DFT results

- gaseous GaCl(NMe2), name: chloro(dimethylamido)gallium: ωB97M-V//ωB97X-D3(BJ) (remark: not checked against measurements; the ion is at best metastable) IP_ad 7.21 eV
- amorphous In-Ga-Zn oxide (In:Ga:Zn = 1:4:1), O atom (bonded to 2 In and 2 Ga at 1.88 to 2.58 Å), defect-free, quenched sample 7: r2SCAN with semicore states (remark: such values missed their lab check; a learned potential made the glass) ¹⁷O NMR quadrupolar coupling parameter C_Q 4.58 MHz